Simulation summary

compound & symmetry & theory & theoretical density [g/cm3] & E$_{coh}$ [eV/atom] & lab value \\
\hline
NaSbSe2 & C2/c & r2SCAN+rVV10 & 4.75 & 3.08 & NaSbSe2 (β, NaCl type, high-temperature modification, Fm-3m): density 4.73 g/cm³ (X-ray density) \\